Compound & Symmetry & Method & Remark & Formation energy referenced to the P-421m phases of Y2Si3N4O3 and Sc2Si3N4O3 [meV per atom] \\
\hline
YScSi3N4O3 & Cmm2 & PBEsol & doubtful: the cell and its end members may not have kept one structure & 3.397 \\
Y3ScSi6N8O6 & Cm & r2SCAN & doubtful: it includes the strain energy of another functional's geometry & 1.366 \\